{"formula": "adsorbate-free Cu(111)", "case": "surface Cu atom (bonded to H and 9 Cu; level with the adsorbate-free surface's top heavy atom; one of 2 alike) beside the adsorbed product of the step SiH4 → SiH3* + H*, adsorption density 1.14 nm⁻²", "xc": "r2SCAN ΔSCF on r2SCAN+rVV10 geometries", "remark": "its lab check passed, but had no case like this; the product may have lower forms", "copper 2p3/2 electron binding energy below the Fermi level after calibration against a single experimental peak [eV]": 932.71, "XPS chemical shift of Cu 2p3/2 from the substrate component [eV]": -0.09, "initial-state contribution to the substrate-referenced copper 2p3/2 binding-energy shift [eV]": -0.13, "final-state (screening) contribution to the Cu 2p3/2 binding energy shift from the substrate line [eV]": 0.04}